## a free-standing (111) film of 3 cation layers cut from non-polar orthorhombic (Pbcn) ZrO2, indexed on a 5.0 × 5.6 × 5.2 Å cell, bare
HSE06 on r2SCAN+rVV10 geometries results
remark: not checked against measurements; the Pbcn crystal isn't quite a minimum; it may have no barrier to the lower form; only metastable
γ_surf (mean of both faces): 1.36 J/m^2
relative energy ΔE referenced to monoclinic P21/c bulk: 796.0 meV per cation
absolute vacuum-level difference between the two surfaces: 0.50 eV

## m-Hf0.5Zr0.5O2 (011) slab in vacuum (P21/c, 8 cation layers), Hf and Zr in alternate planes, with 1 NH3 taken up on each face per 38 Å² cell
r2SCAN+rVV10 results
remark: not checked against measurements
γ_surf (mean of both faces, relative to the crystal and free NH3 at 0 K): 1.12 J/m^2
energy with respect to the bulk monoclinic (P21/c) phase and isolated NH3 at 0 K: 329.0 meV per cation
[E(slab + n NH3) − E(bare slab) − n E(NH3)]/n: -1.798 eV

## substrate-free cubic CeO2 film (Fm-3m fluorite phase, (111) orientation, 5 cation layers), at +2% biaxial strain, bare
LDA on r2SCAN+rVV10 geometries results
remark: not checked against measurements
γ_surf (mean of both faces, relative to the equally strained crystal): 1.12 J/m^2
energy relative to the bulk cubic (fluorite, Fm-3m) phase without strain: 421.4 meV per cation
energy of the equally strained crystal that it was cut from relative to the bulk cubic (fluorite, Fm-3m) phase without strain: 49.8 meV per cation
absolute vacuum-level difference between the two surfaces: 0.00 eV